Calculated properties

## hexagonal Ti5In3Ga (P6_3/mcm)
PBE results
volume: 19 Å³/atom

## Li2MnTeSe (I212121)
r²SCAN results
volume: 24 Å³/atom

## La2TaSbO8 (Cm)
HSE06 results
volume: 14 Å³/atom

## monoclinic NaNi2GeO6 (C2/m)
r2SCAN+rVV10 results
volume: 11 Å³/atom